Computed values

Compound	Symmetry	System	Functional	V/N [A^3/atom]
LaPbAlNbO6	F-43m, No. 216	-	PET-OMat-S (machine-learned potential)	12
SiGe	P-6m2, No. 187	+1% uniaxial strain along [11-20]	PET-OMat-S (machine-learned potential)	22
Li2Cd2NAs	R3m, No. 160	at 10 GPa	PET-OMat-S (machine-learned potential)	15
SnHg2Zn2S5	Imm2	-	revTPSS	24
Zn3PSb	P3m1, No. 156	at 2 GPa	GGA-PBEsol	18
Ga3Al3AsP5	P1, No. 1	-	GGA-PBE	21
Hf4Ta2CN5	P-3m1, No. 164	-	PET-OMAD-S (machine-learned potential)	11
GeSi7	Amm2, No. 38	-	GFN1-xTB (tight binding)	22
Tl5RbCl5Br	Pmmm, No. 47	-1.6% biaxial strain in the (001) plane	PET-OMat-S (machine-learned potential)	35
Ge5Si11	Pm, No. 6	+1% biaxial strain in the (001) plane	GGA-PBE	22
InGaAl2O6	Cm, No. 8	-0.5% biaxial strain in the (001) plane	MACE-MPA-0 (machine-learned potential)	11
PbGe4S5	I4/mmm, No. 139	-	r²SCAN	22